DFT results

- amorphous InGaZnO4 cooled from the melt at 3 K/ps, O atom (of a hydroxyl; neighbours Zn at 1.90 Å (which has 4 O), Zn at 1.95 Å (4 O), Zn at 2.03 Å (5 O); H at 1.032 Å; 1.03 Å from the defect) at interstitial H (charge +1; as a hydroxyl; nearest metals Zn at 2.3 Å, Zn at 2.4 Å, Zn at 2.5 Å, Ga at 2.6 Å and In at 2.9 Å): r²SCAN with half a core hole (remark: such values missed their lab check; a learned potential made the glass; includes a lasting rearrangement of the glass) shift of the onset of the O K-edge absorption (relative to the same atom without the defect) 1.43 eV, shift of the centroid of the O K-edge absorption (relative to the same atom without the defect) 1.67 eV
- a-In-Ga-O (cation ratio In:Ga = 2:1), O atom (of a hydroxyl; neighbours In at 2.03 Å (which has 4 O), In at 2.17 Å (6 O); H at 0.969 Å; 0.97 Å from the defect) at interstitial H (charge +1; as a hydroxyl; nearest metals In at 2.4 Å, In at 2.4 Å, In at 3.0 Å, Ga at 3.1 Å and Ga at 3.1 Å): r²SCAN with a full core hole (remark: such values missed their lab check; a learned potential made the glass) shift of the onset of the O K-edge absorption (relative to the same atom without the defect) 1.34 eV, shift of the centroid of the O K-edge absorption (relative to the same atom without the defect) 0.90 eV
- amorphous In-Ga-Zn oxide (In:Ga:Zn = 1:4:1), O atom (of a hydroxyl; neighbours Zn at 1.90 Å (which has 4 O), Zn at 1.95 Å (4 O), Ga at 2.26 Å (5 O); H at 1.005 Å; 1.01 Å from the defect) at interstitial H (charge +1; as a hydroxyl; nearest metals Ga at 2.3 Å, Zn at 2.4 Å, Zn at 2.4 Å, Ga at 2.7 Å and Ga at 3.0 Å): r²SCAN with a full core hole (remark: such values missed their lab check; a learned potential made the glass) shift of the onset of the O K-edge absorption (relative to the same atom without the defect) 1.30 eV, shift of the centroid of the O K-edge absorption (relative to the same atom without the defect) 0.75 eV
- a-In-Zn-O (cation ratio In:Zn = 5:1), O atom (of a hydroxyl; neighbours Zn at 2.02 Å (which has 4 O), In at 2.18 Å (6 O), In at 2.37 Å (6 O); H at 0.992 Å; 0.99 Å from the defect) at interstitial H (charge +1; as a hydroxyl; nearest metals Zn at 2.4 Å, In at 2.6 Å, In at 2.7 Å, In at 3.0 Å and In at 3.1 Å): r²SCAN with a full core hole (remark: such values missed their lab check; a learned potential made the glass) shift of the onset of the O K-edge absorption (relative to the same atom without the defect) 1.65 eV, shift of the centroid of the O K-edge absorption (relative to the same atom without the defect) 1.08 eV
- non-crystalline In–Ga–Zn oxide with [In]:[Ga]:[Zn] = 5:1:6, O atom (neighbours Ga at 1.85 Å (which has 4 O), Zn at 2.10 Å (4 O), Zn at 2.11 Å (4 O), In at 2.48 Å (6 O); 1.64 Å from the defect) at an O vacancy (charge +2; the missing O was bonded to 1 In, 1 Ga and 2 Zn; nearest metals Zn at 1.9 Å, Zn at 2.2 Å, Ga at 2.4 Å, In at 2.6 Å and Zn at 3.1 Å): r²SCAN with a full core hole (remark: such values missed their lab check; a learned potential made the glass) shift of the onset of the O K-edge absorption (relative to the same atom without the defect) -0.42 eV, shift of the centroid of the O K-edge absorption (relative to the same atom without the defect) -0.41 eV
- amorphous Ga-Zn oxide (Ga:Zn = 1:2), O atom (neighbours Ga at 1.95 Å (which has 4 O), Ga at 1.95 Å (4 O), Ga at 1.97 Å (3 O), Zn at 2.20 Å (4 O); 2.59 Å from the defect) at an O vacancy (charge 0; the missing O was bonded to 2 Ga and 2 Zn; nearest metals Ga at 1.6 Å, Ga at 1.7 Å, Zn at 2.6 Å, Zn at 2.8 Å and Zn at 3.3 Å): r²SCAN with half a core hole (remark: such values missed their lab check; a learned potential made the glass; includes a lasting rearrangement of the glass) shift of the onset of the O K-edge absorption (relative to the same atom without the defect) -0.25 eV, shift of the centroid of the O K-edge absorption (relative to the same atom without the defect) -0.49 eV
- amorphous In2O3, hydroxyl's O at interstitial H (charge +1): r²SCAN with a full core hole (remark: such values missed their lab check; a learned potential made the glass; some sites aren't minima in HSE06; some sites include a lasting rearrangement of the glass) shift of the onset of the O K-edge absorption (relative to the same atom without the defect, mean over 29 sites) 2.10 eV, shift of the onset of the O K-edge absorption (relative to the same atom without the defect, lowest of 29 sites) 1.42 eV, shift of the onset of the O K-edge absorption (relative to the same atom without the defect, highest of 29 sites) 2.60 eV, scatter (1σ) of the shift of the onset of the O K-edge absorption (over 29 sites) 0.29 eV, shift of the onset of the O K-edge absorption (relative to the same atom without the defect, mean over the 6 sites where it's bonded to 2 In) 1.94 eV, shift of the onset of the O K-edge absorption (relative to the same atom without the defect, mean over the 22 sites where it's bonded to 3 In) 2.14 eV
- non-crystalline In–Ga–Zn oxide with [In]:[Ga]:[Zn] = 4:1:1, O atom (of a hydroxyl; neighbours Ga at 1.93 Å (which has 5 O), In at 2.25 Å (6 O); H at 0.971 Å; 0.97 Å from the defect) at interstitial H (charge +1; as a hydroxyl; nearest metals Ga at 2.3 Å, Ga at 2.6 Å, In at 2.7 Å, Zn at 3.2 Å and In at 3.2 Å): r²SCAN with a full core hole (remark: such values missed their lab check; a learned potential made the glass) shift of the onset of the O K-edge absorption (relative to the same atom without the defect) 1.64 eV, shift of the centroid of the O K-edge absorption (relative to the same atom without the defect) 1.21 eV
- amorphous In-Ga-Zn oxide (In:Ga:Zn = 3:2:1), O atom (of a hydroxyl; neighbours Ga at 1.97 Å (which has 5 O), In at 2.22 Å (6 O), In at 2.47 Å (6 O); H at 0.975 Å; 0.97 Å from the defect) at interstitial H (charge +1; as a hydroxyl; nearest metals Ga at 2.4 Å, In at 2.6 Å, Ga at 2.7 Å, Ga at 2.7 Å and In at 3.2 Å): LAK with a full core hole on r²SCAN geometries (remark: such values missed their lab check; a learned potential made the glass) shift of the onset of the O K-edge absorption (relative to the same atom without the defect) 2.26 eV, shift of the centroid of the O K-edge absorption (relative to the same atom without the defect) 0.90 eV
- a-In-Ga-O (cation ratio In:Ga = 3:1), hydroxyl's O at interstitial H (charge +1): LAK with a full core hole on r²SCAN geometries (remark: such values missed their lab check; a learned potential made the glass; some sites aren't minima in HSE06; some sites include a lasting rearrangement of the glass) shift of the onset of the O K-edge absorption (relative to the same atom without the defect, mean over the 9 sites where it's bonded to 2 In and 1 Ga) 2.02 eV, shift of the onset of the O K-edge absorption (relative to the same atom without the defect, mean over the 17 sites where it's bonded to 3 In) 2.03 eV, shift of the onset of the O K-edge absorption (relative to the same atom without the defect, mean over the 3 sites where it's bonded to 1 In and 1 Ga) 2.11 eV, shift of the centroid of the O K-edge absorption (relative to the same atom without the defect, mean over 33 sites) 0.98 eV, shift of the centroid of the O K-edge absorption (relative to the same atom without the defect, lowest of 33 sites) 0.67 eV, shift of the centroid of the O K-edge absorption (relative to the same atom without the defect, highest of 33 sites) 1.55 eV
- amorphous In-Ga-Zn oxide (In:Ga:Zn = 3:1:1), O atom (of a hydroxyl; neighbours Ga at 1.92 Å (which has 6 O), Zn at 2.03 Å (5 O), In at 2.59 Å (6 O); H at 0.984 Å; 0.98 Å from the defect) at interstitial H (charge +1; as a hydroxyl; nearest metals Ga at 2.4 Å, Zn at 2.4 Å, Zn at 2.7 Å, In at 3.0 Å and In at 3.2 Å): LAK with a full core hole on r²SCAN geometries (remark: such values missed their lab check; a learned potential made the glass) shift of the onset of the O K-edge absorption (relative to the same atom without the defect) 2.07 eV, shift of the centroid of the O K-edge absorption (relative to the same atom without the defect) 0.92 eV
- a-In-Zn-O (cation ratio In:Zn = 1:2), O atom (neighbours Zn at 1.93 Å (which has 3 O), Zn at 2.01 Å (4 O), In at 2.18 Å (6 O), In at 2.20 Å (5 O); 2.59 Å from the defect) at an O vacancy (charge +2; the missing O was bonded to 3 In and 1 Zn; nearest metals In at 2.2 Å, Zn at 2.2 Å, In at 2.5 Å, In at 2.5 Å and Zn at 3.2 Å): r²SCAN with a full core hole (remark: such values missed their lab check; a learned potential made the glass; includes a lasting rearrangement of the glass) shift of the onset of the O K-edge absorption (relative to the same atom without the defect) -0.37 eV, shift of the centroid of the O K-edge absorption (relative to the same atom without the defect) -0.07 eV